{"formula": "BaSi4Sr", "sg": "P2/m, monoclinic", "case": "aluminum-on-silicon substitution (Al(Si)) (site 1 of 2), on 1 of 16 sublattice sites", "xc": "PBEsol", "ΔE_sub [eV]": 0.13}
{"formula": "W3GeSi5", "sg": "Fmm2", "case": "Mo substituting for W (next to 1 Ge and 9 Si), 1 in 9", "xc": "PET-OMat-S (machine-learned potential)", "ΔE_sub [eV]": -0.49}
{"formula": "Bi3La4", "sg": "I-43d, cubic", "case": "yttrium-on-lanthanum substitution (Y(La)), on 1 of 16 sublattice sites", "xc": "MACE-MPA-0 (machine-learned potential)", "ΔE_sub [eV]": 0.35}
{"formula": "GeN4Si2", "sg": "P2_1/m, monoclinic", "case": "oxygen-on-nitrogen substitution (O(N)) (site 3 of 4), on 1 of 16 sublattice sites", "xc": "LDA", "remark": "doubtful: it includes the strain energy of another functional's geometry", "ΔE_sub [eV]": -0.26}
{"formula": "MgO4Zn3", "sg": "P3m1, trigonal", "case": "copper-on-magnesium substitution (Cu(Mg)), on 1 of 4 sublattice sites", "xc": "PET-OMat-S (machine-learned potential)", "ΔE_sub [eV]": 4.89}
{"formula": "Ga3InP4", "sg": "R3m, rhombohedral", "case": "tellurium-on-phosphorus substitution (Te(P)) (site 1 of 4), on 1 of 16 sublattice sites", "xc": "PET-OMat-S (machine-learned potential)", "ΔE_sub [eV]": 0.71}
{"formula": "Al3Ni", "sg": "Cmmm, orthorhombic", "case": "cadmium-on-aluminum substitution (Cd(Al)) (next to 10 Al and 2 Ni), on 1 of 24 sublattice sites", "xc": "LDA", "remark": "doubtful: it includes the strain energy of another functional's geometry", "ΔE_sub [eV]": 0.90}
{"formula": "AsNbSi", "sg": "P4/nmm, tetragonal", "case": "lead-on-arsenic substitution (Pb(As)), on 1 of 8 sublattice sites", "xc": "r²SCAN", "ΔE_sub [eV]": 1.92}